First-principles data

CuMnVO<sub>4</sub> (Cmcm) (transition: Néel) was studied in HSE06 fit to orders, where its mean-field T_N from exchange constants fitted to magnetic orderings in HSE06 equals 50 K, its paramagnetic Curie temperature θ<sub>p</sub> by energy-mapping analysis with HSE06 equals -42 K, its spin-wave bandwidth (HSE06, total-energy mapping) equals 5 meV and its magnon velocity from HSE06 energy mapping equals 2.08 km/s.

Within HSE06 fit to orders, MnIrO4 (I41md) (transition: Néel) is found to have a mean-field T_N from exchange constants fitted to magnetic orderings in HSE06 of 281 K, a paramagnetic Curie temperature θ<sub>p</sub> by energy-mapping analysis with HSE06 of -302 K, a spin-wave bandwidth (HSE06, total-energy mapping) of 129 meV and a magnon velocity from HSE06 energy mapping of 18.4 km/s.

Within HSE06 fit to orders, KNa<sub>2</sub>FeO<sub>3</sub> (Pnma) (transition: Néel) is found to have a mean-field T_N from exchange constants fitted to magnetic orderings in HSE06 of 595 K, a paramagnetic Curie temperature θ<sub>p</sub> by energy-mapping analysis with HSE06 of -606 K, a spin-wave bandwidth (HSE06, total-energy mapping) of 61 meV and a magnon velocity from HSE06 energy mapping of 28.6 km/s.

orthorhombic CaVO<sub>3</sub> (transition: Néel) was studied in HSE06 fit to orders, where its mean-field T_N from exchange constants fitted to magnetic orderings in HSE06 equals 162 K, its paramagnetic Curie temperature θ<sub>p</sub> by energy-mapping analysis with HSE06 equals -107 K, its spin-wave bandwidth (HSE06, total-energy mapping) equals 98 meV and its magnon velocity from HSE06 energy mapping equals 40.4 km/s.

alpha-Sr<sub>2</sub>VO<sub>4</sub> (I4/mmm) (transition: Néel) was studied in HSE06 fit to orders, where its mean-field T_N from exchange constants fitted to magnetic orderings in HSE06 equals 191 K, its paramagnetic Curie temperature θ<sub>p</sub> by energy-mapping analysis with HSE06 equals -233 K, its spin-wave bandwidth (HSE06, total-energy mapping) equals 97 meV and its magnon velocity from HSE06 energy mapping equals 40.1 km/s. Measurements on Sr2VO4 (I4/mmm) find a Curie-Weiss temperature of 47 K (tetragonal, polycrystal, Curie-Weiss fit above 100 K, SQUID magnetometry).

Within HSE06 fit to orders, Ti<sub>2</sub>V<sub>4</sub>O<sub>9</sub> (P-3c1) (transition: Néel) is found to have a mean-field T_N from exchange constants fitted to magnetic orderings in HSE06 of 974 K, a paramagnetic Curie temperature θ<sub>p</sub> by energy-mapping analysis with HSE06 of -343 K, a spin-wave bandwidth (HSE06, total-energy mapping) of 218 meV and a magnon velocity from HSE06 energy mapping of 17.2 km/s.

Within HSE06 fit to orders, cobaltic fluoride (CoF<sub>3</sub>) (C2/c) (transition: Néel) is found to have a mean-field T_N from exchange constants fitted to magnetic orderings in HSE06 of 453 K, a paramagnetic Curie temperature θ<sub>p</sub> by energy-mapping analysis with HSE06 of -474 K, a spin-wave bandwidth (HSE06, total-energy mapping) of 59 meV and a magnon velocity from HSE06 energy mapping of 19.5 km/s.

Within HSE06 fit to orders, Y<sub>2</sub>Cu<sub>2</sub>O<sub>5</sub> (Pna2<sub>1</sub>) (transition: Néel) is found to have a mean-field T_N from exchange constants fitted to magnetic orderings in HSE06 of 47 K, a paramagnetic Curie temperature θ<sub>p</sub> by energy-mapping analysis with HSE06 of 46 K, a spin-wave bandwidth (HSE06, total-energy mapping) of 47 meV and a magnon velocity from HSE06 energy mapping of 1.3 km/s.